First-principles data

With B1WC, we obtain for a neutral Se-on-Hg antisite (SeHg) in Hg₂Zn₃S₄Se [I4̄m2] (30-atom cell) a calculated largest energy gap near the Fermi level of 1.616 eV and a calculated energy separation between the highest filled and lowest empty states of 1.616 eV.
With hybrid DFT (HSE06), we obtain for a neutral W-on-Zn antisite in W2Rh3Zn [P4/mmm] (24-atom cell) a DOS near E_F (about ±0.4 eV) of 0.334 states/eV per atom.